- BaTaAu$_{4}$Al$_{4}$ [P4mm, tetragonal]: PET-OMat-S (machine-learned potential) incompressibility 81 GPa
- HfTa2C2Si [P-3m1]: MACE-MPA-0 (machine-learned potential) incompressibility 198 GPa
- Ba2ZrSnO6 [P4/mmm]: MACE-MPA-0 (machine-learned potential) incompressibility 141 GPa
- CdHgTe$_{2}$ [P3m1, trigonal]: PET-MAD-S 1.6 (machine-learned potential) incompressibility 39 GPa